B3LYP-D4/C-PCM with no outer waters predicts that aqueous [Pt(C2O4)(OH)2(H2O)2] (octahedral, singlet, ligand bound by 2 carboxyl O; ligand, in any protonation state: oxalate) has a shortest bond length from Pt to the ligand's carboxyl O of 1.982 Å, a longest bond length from Pt to the ligand's carboxyl O of 2.048 Å, a shortest bond length from Pt to hydroxide of 1.954 Å, a longest bond length from Pt to hydroxide of 1.979 Å, a shortest bond length from Pt to water of 2.063 Å and a longest bond length from Pt to water of 2.107 Å.